According to r2SCAN, Nb on Hf's site next to Si on Hf's site in monoclinic HfO2 (P21/c) (net spin 1 μB at charge +2 and 0 μB at charge +1) (remark: the same atoms are lower as another defect; one charge would lose its carrier to a band) has a mass-weighted displacement ΔQ between the charge states (+2/+1) of 2.88 amu^½ Å and a largest displacement of an atom between the charge states (+2/+1) of 0.22 Å.
At the r2SCAN level, an osmium substitutional on titanium (Os_Ti) in tetragonal SrTiO3 (I4/mcm, tetragonal) (overall spin moment 2 μB when the defect charge is +2, 3 μB when it is +1) (remark: depends on the cell's size; may include a distortion of the host itself) shows a mass-weighted displacement ΔQ between the charge states (+2/+1) of 1.44 amu^½ Å and a largest displacement of an atom between the charge states (+2/+1) of 0.06 Å.
According to HSE06, In-on-Hf substitutional defect near the amorphous HfO2/amorphous InGaZn4O7 heterointerface (interface 2, depth 2.0 Å into a-HfO2, 8 oxygen neighbors) (remark: one site in one model; the glass itself may hold the carrier; includes a wider rearrangement of the stack; involves a charge at which the stack's own anions bond to each other; not converged with the cell's size; this method missed its lab check; includes rebonding) has a mass-weighted displacement ΔQ between the charge states (+1/0) of 30.5 amu^½ Å.
According to HISS, As on Ga's site next to interstitial H in zinc-blende GaAs (F-43m) (net spin 1 μB at charge 0 and 0 μB at charge -1) (remark: one charge is never the lowest (negative U)) has a mass-weighted displacement ΔQ between the charge states (0/-1) of 1.48 amu^½ Å and a largest displacement of an atom between the charge states (0/-1) of 0.06 Å.
According to HISS, a vacancy–aluminum defect pair (v_O–Al_Ga) in β-Ga2O3 (O site with 3 Ga neighbours at a mean 1.91 Å and Ga site with 6 O neighbours at a mean 2.00 Å, magnetic moment 1 μ_B at q = +1 and 0 μ_B at q = 0, metastable configuration at q = 0) (remark: one charge is never the lowest (negative U); the pair isn't bound at some charges) has a mass-weighted displacement ΔQ between the charge states (+1/0) of 6.57 amu^½ Å and a largest displacement of an atom between the charge states (+1/0) of 0.70 Å.
At the DD-r2SCAN level, a vacancy–antimony defect pair (v_Si–Sb_Si) in zinc-blende SiGe (ordered alloy, total magnetic moment 2 μB for q = -1 and 1 μB for q = -2) (remark: the same atoms are lower as another defect; the spin is unsure; it has rearranged away from the named sites) shows a mass-weighted displacement ΔQ between the charge states (-1/-2) of 13.99 amu^½ Å and a largest displacement of an atom between the charge states (-1/-2) of 1.48 Å.
At the HSE06 level, O interstitial near the amorphous Al2O3/amorphous SiO2 interface (0.1 Å from interface 2 in a-SiO2, coordinated by 1 Al and 1 O in the +1 charge state and by 3 Al in the -2 charge state) (remark: one site in one model; this method missed its lab check; includes rebonding) shows a mass-weighted displacement ΔQ between the charge states (0/-2) of 10.1 amu^½ Å.
At the HISS level, an iron–gallium defect pair (Fe_i–Ga_Si) in Si-I (overall spin moment 4 μB when the defect charge is +1, 3 μB when it is 0) shows a mass-weighted displacement ΔQ between the charge states (+1/0) of 1.34 amu^½ Å and a largest displacement of an atom between the charge states (+1/0) of 0.14 Å.
According to HISS, As on Zn's site in wurtzite ZnO (P63mc) (net spin 0 μB at charge +3 and 1 μB at charge +2) (remark: one charge is never the lowest (negative U)) has a mass-weighted displacement ΔQ between the charge states (+3/+2) of 2.77 amu^½ Å and a largest displacement of an atom between the charge states (+3/+2) of 0.21 Å.